Within HSE06//r2SCAN+rVV10, silicon (111) surface, initially bare with a (2×2) adatom and rest-atom structure, with 7.8 × 10¹⁴ F atoms/cm² adsorbed (A = 1.53 nm² per surface cell) (remark: a rebuilt layer, which a real surface needn't reach; r2SCAN+rVV10 missed its lab check on level shifts) is found to have a surface-modification-induced change in vacuum level relative to the electrostatic potential at the slab center of 1.37 eV.

A Ga atom (neighbours O at 1.84, 1.89 and 2.14 Å; H at 1.80 Å; nearest metal Zn at 2.70 Å; 1.8 Å from the defect) with the most spin in its sphere at an O vacancy holding one H (charge 0; as H on metal; the missing O was bonded to 2 Ga and 1 Zn; nearest metals Ga at 1.8 Å, Zn at 2.0 Å, Ga at 2.4 Å, Ga at 2.6 Å and Zn at 3.2 Å) in amorphous Ga-Zn oxide (Ga:Zn = 2:1) was studied in DFT (r2SCAN) (remark: a learned potential made the glass; it may ionize in a larger cell; this form is never the stable one in HSE06), where its s-projected atomic spin population (PAW sphere) equals 0.119 electrons, its p-orbital spin population in the atom's PAW sphere equals 0.095 electrons and its d contribution to the atomic spin moment inside the PAW sphere equals 0.006 electrons.

Mg on C's site next to interstitial H in C (space group Fd-3m) (charge -1, Cs symmetry, local vibrational mode: the 3rd highest of 4, mostly of atoms other than the defect's H and Mg) was studied in DFT (r2SCAN) (remark: may depend on the cell's size and k-points), where its fraction of the mode's kinetic energy on a C atom 1.78 Å from the defect's Mg atom (larger fraction of 2 such atoms) equals 0.27, its squared amplitude of the normalised mass-weighted eigenvector on a C atom 1.78 Å from the defect Mg, smaller of 2 such values equals 0.26, its fraction of the mode's kinetic energy localized on the defect's Mg atom equals 0.10, its mode kinetic energy fraction on the larger contributor of 2 nearby C atoms equals 0.05, its fractional contribution of a nearby carbon atom to the kinetic energy of the mode (lesser of 2 such contributions) equals 0.05 and its fraction of the mode's kinetic energy on a C atom 2.00 Å from the defect's Mg atom (larger fraction of 2 such atoms) equals 0.03.

Within DFT (r2SCAN), Zr replacing Hf adjacent to Sc replacing Hf in monoclinic HfO₂ (net charge -1 e) is found to have an average net Bader charge of 2 oxygen atoms at a distance of 3.0 Å from the defect centre of -1.33 e, a net atomic charge from Bader analysis for one Hf atom 3.1 Å from the center of the defect of 2.64 e, a net atomic charge from Bader analysis for one O atom 3.3 Å from the center of the defect of -1.36 e, a net atomic charge from Bader analysis for one O atom 3.7 Å from the center of the defect of -1.35 e, a net atomic charge from Bader analysis for one O atom 3.8 Å from the center of the defect of -1.36 e and an average net Bader charge of 2 oxygen atoms at a distance of 4.1 Å from the defect centre of -1.35 e.

Within HSE06 on HSE06+D3(BJ) geometries, a Mo atom (bonded to 5 S at 2.37 to 2.40 Å; 2.3 Å from the defect's centre; 3.0 Å into the monolayer MoS2 from the other interface) at an S vacancy (charge -2; spin moment 2 μB; 1.5 Å into the monolayer MoS2 from the interface) in a stack of amorphous HfO2 on monolayer MoS2 (remark: one small model of the interface) is found to have a ground-state IAO charge of Mo of 0.31 e.

Within optB88-vdW on rev-vdW-DF2 geometries, an ordered monolayer of the carboxylic acid C7H5F9O2 (R-COOH → RCOO* + ½ H2, R = 1H,1H,2H,2H-perfluorohexyl) on pristine Ta(110) (3.72 molecules/nm², 2 per cell) (remark: not checked against measurements; noisy by about 0.05 eV) is found to have a Φ_bare of 4.99 eV.

Within PBEsol ΔSCF on r2SCAN geometries, F replacing O adjacent to Ca replacing Al in sapphire (Al₂O₃) (charge -2, atom: Al with 1 F at 1.79 Å and 5 O at 1.89 to 2.02 Å, 1.8 Å from the defect) (remark: such values missed their lab check, which had only other elements) is found to have an Al 2p core-level binding energy shift from the defect-free crystal of -1.08 eV.

one hydrogen atom incorporated on the nickel sublattice of NiAl at 1.4 Å below the aluminum-terminated (100) face (H sitting off-center within the vacancy, E_f of the vacancy included) was studied in r2SCAN+rVV10 on rescaled rev-vdW-DF2 geometries (remark: the same calculation in rev-vdW-DF2 missed its lab check on pure metals; metastable, as the impurity lies lower away from the site; reference state: run without spin, though it may be magnetic), where its impurity segregation energy, E(this site) − E(same site type 4.3 Å deep) equals -0.23 eV.